Computed values

According to DFT (r2SCAN), Sr2MgIrO6 (space group I4/m) has a volume of 12.3 Å³/atom.

According to G0W0 from HSE06, rutile FeF2 (start: HSE06) has a band gap by G0W0 from HSE06 of 5.45 eV, a least direct gap within one spin by G0W0 from HSE06 of 5.69 eV, a splitting of the conduction edge between the spins by G0W0 from HSE06 of 0.00 eV and a splitting of the valence edge between the spins by G0W0 from HSE06 of 0.00 eV.

At the DFT (r2SCAN) level, La3Al2Ge2 (space group Immm) shows a formation energy of -0.81 eV/atom.

At the r2SCAN+rVV10 level, CaPb2As2 (space group R-3m) shows a density of 7.06 g/cm³, an energy above competing phases of -93 meV/atom, a cohesive energy of 3.56 eV/atom and a states at Fermi level of 0.018 per eV per atom.